Calculated properties

CuFeP2O6 (R3)
functional: DFT (PBEsol)
energy of formation: -1.34 eV per atom

Sc3As2S (P63/mmc)
functional: WC
remark: doubtful: it includes the strain energy of another functional's geometry
energy of formation: -1.69 eV per atom